Computed values

DFT-r2SCAN run on PrCuAl₃ (space group I4mm, #107) finished: G = 59 GPa, Young's modulus (Y) = 145 GPa
DFT-r2SCAN run on Sc₄BiSb₃ (space group Pm3̄m, #221) finished: G = 40 GPa, Young's modulus (Y) = 100 GPa
r2SCAN+U run on NaNd2FeO6 (space group P21) finished: G = 31 GPa, Young's modulus (Y) = 86 GPa
DFT-r2SCAN run on Ni₇CuGe₂Si₂ (space group Pm, #6) finished: G = 56 GPa, Young's modulus (Y) = 152 GPa